| Formula | Space group | Theory | Remark | Magnetization M [μ_B/atom] |
|---|---|---|---|---|
| NaIn4SnSb3 | P-43m | r2SCAN+rVV10 | - | 0.00 |
| GaMg3N3 | Cc, #9 | r2SCAN meta-GGA | - | 0.00 |
| Ta2TiGa2Sr2O10 | Imm2, #44 | r2SCAN meta-GGA | - | 0.00 |
| Zr2AgLiN2S2 | Pm, #6 | r2SCAN meta-GGA | - | 0.00 |
| Rh2Ga4FeCu5O13 | P-6m2, #187 | r2SCAN+U | the magnetic order is undecided | 0.00 |
| MoCoSrN3 | C2/m, #12 | r2SCAN meta-GGA | the magnetic order is undecided | 0.02 |
| MgSi2Se5 | I-42d | r2SCAN+rVV10 | - | 0.00 |
| HfMnCu2S4 | Pmc21, #26 | r2SCAN+rVV10 | - | 0.00 |
| GeIr2O5 | Cc, #9 | r2SCAN meta-GGA | - | 0.00 |
| NbCO4 | C2/m, #12 | r2SCAN+rVV10 | - | 0.00 |
| NiCoMg | Imma, #74 | r2SCAN meta-GGA | - | 0.69 |
| MoFe2O6 | C2, #5 | r2SCAN+U | - | 0.00 |